LAK on r²SCAN geometries gives an O atom (bonded to 3 In and 1 Zn at 1.97 to 2.27 Å) in a-InGaZnO4 at a low density of 5.53 g/cm³ (defect-free, quenched sample 3) (remark: such values missed their lab check; a learned potential made the glass) a quadrupole coupling C_Q of ¹⁷O of 1.33 MHz.